Simulation summary

Compound  Space group  Theory  Remark  Energy relative to the composition-weighted average of NiCu$_2$Zn$_3$ and PdCu$_2$Zn$_3$ in their P4/mmm forms [meV atom⁻¹]
tetragonal Zn$_6$Cu$_4$PdNi  I4/mmm  MS-PBEl  doubtful: it includes the strain energy of another functional's geometry  12.51